Computed values

r2SCAN+rVV10 gives hydroxylated monoclinic ZrO2(001), with 7.5 bridging OH per nm², after replacing 0.9 OH per nm² by F (1.07 nm² cell) (remark: from a provisional projection) a mean ICOHP in the starting surface of the zirconium–oxygen back bonds that remain intact, surface Zr subsequently bonded to 1 added F of -4.35 eV and a final-state average ICOHP of the unbroken back bonds to O of surface Zr atoms having 1 added F neighbors of -4.41 eV.